Computed values

LAK on r²SCAN geometries gives an In atom (bonded to 5 O; to 6 O without the defect; 2.36 Å from the defect) at an O vacancy (charge +2; the missing O was bonded to 2 In and 2 Zn; nearest metals In at 2.4 Å, Zn at 2.4 Å, In at 2.4 Å, Zn at 2.5 Å and Zn at 3.2 Å) in amorphous InGaZnO4 (cooled at 270 K/ps) (remark: such values missed their lab check, which had only other elements; a learned potential made the glass) a ¹¹⁵In quadrupolar coupling constant C_Q of -286 MHz.